DFT results

Formula; Space group; Case; Method; Remark; Result
MgIrZn2; I4/mmm; Pt substitutional on Ir (PtIr), sublattice concentration 1/9; r2SCAN; -; "unit-cell edge length a 3.809 angstrom; c 7.908 angstrom; ⟨d⟩ from the doped site to its 12 NNs 2.748 angstrom; relative variation of the volume per atom 0.320 %"
SrAg2GeS4; I222; (001) surface, 7.6 Å film; PBEsol; -; E_surf 0.33 J m⁻²
Ge10SiC; Cm; neutral Ge vacancy (VGe) (site 4 of 10), cell size N_atoms = 36; r2SCAN; -; density of states N(E) averaged over approximately E_F ± 0.4 eV 0.205 states/eV per atom
Rh; -; thin film exposing the (0001) face, ~13 Å thick, outermost Rh replaced by Ru; HSE06; -; work function Φ 5.17 eV
Pt2Ni2Cu5Al; C2; Au substitutional on Cu (AuCu) (next to 2 Al, 6 Cu, 2 Ni and 2 Pt), sublattice concentration 1/15; HSE06; doubtful: it includes the strain energy of another functional's geometry; ΔE_sub 0.21 eV
AlB2N3; Pm; C substituting for N (site 4 of 6), 1 in 36; r2SCAN+D3(BJ)-ATM; doubtful: the cell isn't fully relaxed; "calculated largest E_g near the Fermi energy 2.635 eV; calculated ε(lowest unoccupied) − ε(highest occupied) 0.871 eV"
Hg2Mg2BeSe3Te2; Cm; -; PBEsol; -; "speed of sound (longitudinal, polycrystalline) 3.466 km s⁻¹; isotropic aggregate V_S 1.688 km s⁻¹; elastic-constant Debye temperature T_D 187.2 K"
TiNiAl2; P4/mmm; -; PBEsol+SOC; -; density of states N(E) averaged over approximately E_F ± 0.2 eV 0.508 states/eV per atom